r2SCAN run on amorphous InGaZnO₄, O atom (bonded to 4 In; 3.72 Å from the defect) at an O vacancy holding two H (charge 0; as two H on metals; the missing O was bonded to 3 In and 1 Zn; nearest metals In at 2.1 Å, In at 2.3 Å, Zn at 2.3 Å, In at 2.4 Å and Zn at 2.9 Å) (remark: not checked against measurements; a learned potential made the glass; includes a lasting rearrangement of the glass; with the core hole its sign may differ) finished: initial-state ΔBE(O 1s) vs. the O mean in the defect-free film = -0.13 eV, initial-state O 1s core-level shift (CLS) from the same atom's binding energy in the pristine structure = -0.42 eV